DFT results

compound  space group  functional  color coordinate L*  CIE 1976 a* coordinate  CIE 1976 b* coordinate  CIE 1976 a,b chroma
Au8Sn  Immm  r²SCAN  86  4  14  14
YSc4Ga5  P4/mmm  r²SCAN  81  1  0.00  1
CaAgAl4  C2/m  r²SCAN  86  0.00  0.00  0.00
Ba2PdSn  R3m  r2SCAN+rVV10  73  -3  17  18
La3Ru2B2N3  I4/mmm  r²SCAN  71  7  9  12
Ti2CuAu  P4mm  r²SCAN  82  -5  12  13
RhPd3  Pm-3m  r²SCAN  88  1  2  2
LaGaBi2  P6/mmm  r2SCAN+rVV10  77  3  4  5
Sc2Ru5GeSi2  P4/mbm  r²SCAN  73  1  -5  5
La4AsSe3  I4/mmm  r2SCAN+rVV10  49  -13  -4  14
YbZr4S8  R-3m  r²SCAN  54  -5  -18  18
SrPdCuAl5  Imm2  r²SCAN  82  -4  -2  4
Ni4Pt5  I4/mmm  r²SCAN  87  1  4  4
CaRh4Sb12  Im-3  r²SCAN  79  1  -3  3
TiPt4Zn2Ga  P4/mmm  r²SCAN  76  1  -3  3
CaHfSb  P4/nmm  r2SCAN+rVV10  65  10  -5  11
CaPdPt3B  P6/mmm  r²SCAN  81  1  5  5
RhTi6N4  Cmcm  r²SCAN  78  1  6  6
Mo2TeSeS2  P3m1  r2SCAN+rVV10  71  0.00  -4  4
Mg3Sb  I4/mmm  r²SCAN  83  0.00  2  2
SrAg2In2  C2/m  r²SCAN  85  2  7  7
Ca5RhPd4  P4/mmm  r²SCAN  84  -1  12  12
MgAg4Al  Amm2  r²SCAN  87  3  2  3
ZrPtP  P-6m2  r²SCAN  74  1  1  2